First-principles data

formula	symmetry	system	theory	remark	result
Ge2SSe	-	sheet, +2% biaxial strain in its plane	rev-vdW-DF2	-	energy relative to the unstrained cell 5.416 meV/atom; mean in-plane stress, positive in tension 1.028 N/m
rhombohedral BaTiO3	R3m	-4.5% uniaxial strain along [0001]	rigid-ion Morse (force field)	doubtful	energy relative to the unstrained cell 26.49 meV/atom; uniaxial stress, positive in tension -14.78 GPa
HfS3	P21/m	-3% uniaxial strain along [001]	PBE+D3(BJ)	-	energy relative to the unstrained cell 3.504 meV/atom; uniaxial stress, positive in tension -1.887 GPa
tetragonal CZTS	I4̄	-3% uniaxial strain along [001], other dimensions held	PET-OMat-S (machine-learned potential)	-	energy relative to the unstrained cell 5.245 meV/atom; uniaxial stress, positive in tension -2.793 GPa